orthorhombic-II HfO₂
functional: DFT (r2SCAN)
energy spacing of the two uppermost valence bands: 0.00 eV

orthorhombic C₈H₆BrNS [#19]
functional: r²SCAN+rVV10
energy spacing of the two uppermost valence bands: 0.00 eV

trigonal Cs3 Lu1 O6 Sb2 [#164]
functional: DFT (r2SCAN)
energy spacing of the two uppermost valence bands: 0.82 eV

orthorhombic ordered Rb₀.₅Li₀.₅LaS₂ [#63]
functional: r²SCAN+rVV10
energy spacing of the two uppermost valence bands: 0.00 eV

NaAgBrCl [P-6m2]
functional: r²SCAN+rVV10
energy spacing of the two uppermost valence bands: 1.04 eV

orthorhombic O6 V2 Zn1 [#38]
functional: DFT (r2SCAN)
energy spacing of the two uppermost valence bands: 0.35 eV

hexagonal B1 N1 [#194]
functional: r²SCAN+rVV10
energy spacing of the two uppermost valence bands: 0.63 eV

rhombohedral F1 Si1 Sr1 [#166]
functional: DFT (r2SCAN)
energy spacing of the two uppermost valence bands: 1.12 eV

trigonal ordered Cs₀.₅RbK₀.₅TeO₃ [#150]
functional: DFT (r2SCAN)
energy spacing of the two uppermost valence bands: 0.05 eV

orthorhombic Cl1 Cs1 F2 [#58]
functional: DFT (r2SCAN)
energy spacing of the two uppermost valence bands: 0.00 eV

K2Cd(TeO3)2 [R-3m]
functional: DFT (r2SCAN)
energy spacing of the two uppermost valence bands: 0.08 eV

rhombohedral Ca1 O6 Rh2 Te1 [#146]
functional: DFT (r2SCAN)
energy spacing of the two uppermost valence bands: 0.41 eV

monoclinic CH₈AsN₃O₄ [#14]
functional: r²SCAN+rVV10
energy spacing of the two uppermost valence bands: 0.00 eV

orthorhombic As1 Ca1 Sb1 Sr1 Zn1 [#36]
functional: r²SCAN+rVV10
energy spacing of the two uppermost valence bands: 0.36 eV

Ca3Al2N4 [C2/c]
functional: DFT (r2SCAN)
energy spacing of the two uppermost valence bands: 0.17 eV

trigonal C₆H₆Br₂ [#154]
functional: r²SCAN+rVV10
energy spacing of the two uppermost valence bands: 0.00 eV

orthorhombic Cl3 Cs1 Pd1 [#72]
functional: r²SCAN+rVV10
energy spacing of the two uppermost valence bands: 0.00 eV

SmYGeI2 [P3m1]
functional: r²SCAN+rVV10
energy spacing of the two uppermost valence bands: 0.00 eV

CsScP2Se7 [C2]
functional: r²SCAN+rVV10
energy spacing of the two uppermost valence bands: 0.04 eV

triclinic C₁₄H₁₆O₅ [#2]
functional: r²SCAN+rVV10
energy spacing of the two uppermost valence bands: 0.06 eV

C4H2ClF6N3O [P-1]
functional: r²SCAN+rVV10
energy spacing of the two uppermost valence bands: 0.01 eV

rhombohedral N3 Pr3 Se2 Si1 [#148]
functional: DFT (r2SCAN)
energy spacing of the two uppermost valence bands: 0.00 eV

monoclinic Cd1 Cs2 O4 Zn2 [#12]
functional: DFT (r2SCAN)
energy spacing of the two uppermost valence bands: 0.34 eV

Tl4SiS4 [Cc]
functional: r²SCAN+rVV10
energy spacing of the two uppermost valence bands: 0.22 eV

orthorhombic H2 Se1 [#57]
functional: r²SCAN+rVV10
energy spacing of the two uppermost valence bands: 0.00 eV

monoclinic Ba1 Na2 Te4 Th1 [#10]
functional: r²SCAN+rVV10
energy spacing of the two uppermost valence bands: 0.00 eV

monoclinic F7 Hf1 Rb3 [#8]
functional: DFT (r2SCAN)
energy spacing of the two uppermost valence bands: 0.00 eV

monoclinic C₆H₈AuN₃ [#12]
functional: r²SCAN+rVV10
energy spacing of the two uppermost valence bands: 1.34 eV

monoclinic Cl2 F1 Hg1 Rb1 [#11]
functional: r²SCAN+rVV10
energy spacing of the two uppermost valence bands: 0.00 eV

tetragonal Br4 Li1 Tl1 [#82]
functional: r²SCAN+rVV10
energy spacing of the two uppermost valence bands: 0.00 eV

monoclinic C₁₁H₁₀Br₂N₄ [#15]
functional: r²SCAN+rVV10
energy spacing of the two uppermost valence bands: 0.00 eV

CsAgC2 [P42/mmc]
functional: DFT (r2SCAN)
energy spacing of the two uppermost valence bands: 0.00 eV